Computed values

gaseous MoH(CO), name: carbonylhydridomolybdenum; ωB97M-V//ωB97X-D3(BJ) (remark: a ground state's spin is unsure); Mo 4d contribution to the orbital occupied by the extra electron at the optimized anion geometry: 44 %; C 2p contribution to the orbital occupied by the extra electron at the optimized anion geometry: 33 %; O 2p contribution to the orbital occupied by the extra electron at the optimized anion geometry: 20 %; RMS radius of the excess-electron orbital in the relaxed anion: 1.7 Å